Calculated properties

compound, space group, system, theory, remark, surface energy [J/m2]
RaAs2O6, P-31m, "(10-11) surface, 7.0 Å film", DFT-HSE06, -, 0.34
ZrTi₂Pt₃Si₃, #156, "(112̄0) facet, d_slab = 6.3 Å", WC, doubtful: it includes the strain energy of another functional's geometry, 2.32
CsSnSbBr₆, #149, "(112̄0) facet, d_slab = 7.4 Å", DFT-PBEsol, -, 0.10
GeSi3C, R-3m, "(11-20) surface, 3.6 Å film", DFT-r2SCAN, -, 0.92
Ta₂WMn, #225, "(110) facet, d_slab = 4.4 Å", HISS, doubtful: it includes the strain energy of another functional's geometry, 3.41
Mn3Ni, I4/mmm, "(100) surface, 7.0 Å film", PET-OMat-S (machine-learned potential), -, 2.41
VW₈Mo₄, #166, "(101̄1) facet, d_slab = 7.6 Å", DFT-HSE06, doubtful: it includes the strain energy of another functional's geometry, 4.01
ZrCoSi, #62, "(001) facet, d_slab = 17.6 Å", SG4, doubtful: it includes the strain energy of another functional's geometry, 2.86
CaMnRhP2, I-4m2, "(100) surface, 7.9 Å film", DFT (LDA), doubtful: it includes the strain energy of another functional's geometry, 1.95
Hf₂Rh₂In, #127, "(100) facet, d_slab = 11.3 Å", DFT-HSE06, doubtful: it includes the strain energy of another functional's geometry, 1.80
HfPdCuGa, #216, "(110) facet, d_slab = 4.4 Å", DFT-PBEsol, -, 1.70
La₂Sc₂Bi₂P, #139, "(100) facet, d_slab = 4.8 Å", DFT-HSE06, doubtful: it includes the strain energy of another functional's geometry, 0.79
Mg₆PtAg₂, #164, "(101̄0) facet, d_slab = 16.2 Å", MS-PBEl, doubtful: it includes the strain energy of another functional's geometry, 0.95
GaAl₂N₃, #119, "(100) facet, d_slab = 9.4 Å", SevenNet-l3i5 (machine-learned potential), -, 2.06
ZrWCoSi₂, #119, "(100) facet, d_slab = 3.7 Å", BLYP, doubtful: it includes the strain energy of another functional's geometry, 1.44
HfZrAg, #107, "(100) facet, d_slab = 4.8 Å", MACE-MPA-0 (machine-learned potential), -, 1.61
Si₂CGe, #5, "(100) facet, d_slab = 12.0 Å", DFT-r2SCAN, -, 1.17
Ti2Se, C2/m, "(100) surface, 6.9 Å film", mBEEF, doubtful: it includes the strain energy of another functional's geometry, 0.94
Ba2NH, P-3m1, "(11-20) surface, 5.8 Å film", DFT-r2SCAN, -, 0.64
Sc₂Zr₃N₄, #164, "(101̄0) facet, d_slab = 5.6 Å", DFT-r2SCAN, -, 2.59
Cu₈P, #139, "(100) facet, d_slab = 7.6 Å", DFT-HSE06, doubtful: it includes the strain energy of another functional's geometry, 1.25
InGeI₃, #63, "(110) facet, d_slab = 4.1 Å", DFT-PBEsol, doubtful: the cell's symmetry or starting geometry may have kept it from a lower structure, 0.27
Ag₂CuAl₄, #44, "(110) facet, d_slab = 11.3 Å", DFT-PBEsol, -, 0.83
Au₅Ag, #189, "(101̄0) facet, d_slab = 8.6 Å", DFT-HSE06, doubtful: it includes the strain energy of another functional's geometry, 1.02